r²SCAN+D3(BJ)-ATM run on cubic pyrochlore calcium pyrotantalate, P_O defect (next to 2 Ta), 1 out of 28 finished: net magnetic moment of the simulation cell (spin only) = 1 μB, maximum atom-resolved spin moment = 0.453 μB
r²SCAN+rVV10 run on K2P2O5F2 [#15], neutral Vac_K defect, 44 atoms per supercell finished: net magnetic moment of the simulation cell (spin only) = 1 μB, maximum atom-resolved spin moment = 0.109 μB
r²SCANh run on Mg4AlTaO8 [#216], Mo_Ta defect, 1 out of 4 finished: net magnetic moment of the simulation cell (spin only) = 1 μB, maximum atom-resolved spin moment = 0.585 μB
LDA run on Al2O3 (aluminum(III) oxide) [#6], N_O defect (site 8 of 9), 1 out of 18 finished: net magnetic moment of the simulation cell (spin only) = 1 μB, maximum atom-resolved spin moment = 0.846 μB
r²SCAN+rVV10 run on alpha-nickel(II) molybdate, Cr_Ni defect (site 2 of 2), 1 out of 4 finished: net magnetic moment of the simulation cell (spin only) = 8 μB, maximum atom-resolved spin moment = 2.369 μB
r2SCAN run on Li4OBr2 [#139], Pt_Li defect (10-fold site), 1 out of 36 finished: net magnetic moment of the simulation cell (spin only) = 1 μB, maximum atom-resolved spin moment = 0.519 μB
r2SCAN run on scheelite-type calcium molybdenum oxide [#88], vanadium incorporated on the molybdenum sublattice, 1 out of 8 finished: net magnetic moment of the simulation cell (spin only) = 1 μB, maximum atom-resolved spin moment = 0.206 μB
vdW-DF2 run on beta-indium(II) selenide, Al_Se defect, 1 out of 16 (remark: doubtful: the moment doesn't fit the electron count, so bands are partly filled on this k-mesh) finished: net magnetic moment of the simulation cell (spin only) = 0.652 μB, maximum atom-resolved spin moment = 0.053 μB